Simulation summary

r2SCAN+rVV10 predicts that AlCdAgTe3 in #9 has a formation energy from the elements of -0.42 eV/atom.
r2SCAN+U predicts that Ca3FeAlSi3O12 in Ia-3 has a largest atom-resolved magnetic moment of 4.05 μ_B, a saturation magnetization of 0.00 T and a ferromagnetic stabilization energy relative to the lowest competing magnetic order of -5 meV per magnetic atom.
the study of doping limits (r2SCAN, against HSE06's band edges) gives NdSbO4 in P21/c a CBM energy minus n-type Fermi-level pinning energy of -0.32 eV.
r2SCAN gives GaRh3Ho2 in #166 an rms Fermi velocity of 4.93 10⁵ m/s, a plasma energy along the a direction of 3.26 eV, an intraband plasma frequency for b-axis polarisation of 3.26 eV and an unscreened plasma frequency along c of 4.90 eV.
r2SCAN+rVV10 gives Ba3B2N4 (barium nitridoborate) in #19 a total magnetic moment per atom of 0.00 Bohr magnetons per atom.
r2SCAN+rVV10 predicts that NaSbBr4 in #13 has a cell volume per atom of 31.5 Å³/atom.
r2SCAN+rVV10 gives GeSiTe3 in #2 a calculated energy band gap of 1.35 eV.
r2SCAN predicts that a (2 2 1)-oriented A15 triniobium germanide surface in #223 has a work function of 3.81 eV.
HSE06 predicts that barite-type plumbous sulfate has a smallest vertical energy difference, up to 5 eV, between the electron band and the next band near the conduction band edge in HSE06 of 0.00 eV.
r2SCAN (on a learned potential's structures, which DFT didn't relax again where its forces were small, with any size correction from that potential's own relaxations) predicts that NpSm6O12 in #148 (ion: Ag, by: interstitial, directions: 1) has a migration energy E_m of Ag_i along the easiest route of 1.98 eV.
G₀W₀@r2SCAN predicts that Al10Si2O19 in #6 (start: r²SCAN) has a lowest direct r2SCAN+G0W0 bandgap of 7.56 eV and an E_g,dir − E_g (G0W0 on r2SCAN) of 0.00 eV.
r2SCAN+rVV10 gives a neutral Ag monovacancy (VAg) in InCdAgSe3 in #9 a vacancy-induced Δμ_tot of 0.00 μ_B.
r2SCAN predicts that Ga3Hf2 in #43 has a formation energy from the elements of -0.56 eV/atom.
r2SCAN predicts that Al2GaN3 in #36 has a D_calc of 4.28 g/cm^3, a ΔE vs. competing phases of 2 meV/atom and a cohesive energy E_c of 5.37 eV/atom.
r2SCAN predicts that NdCu6In6 in Immm has a compression modulus of 96 GPa.
r2SCAN gives the Se interstitial (Se_i) in RuAlO4 in #14 (remark: with one Al atom pushed out of its site, may include the filling of a band, with the framework broken) a binding energy of a single interstitial Se atom of -1.09 eV.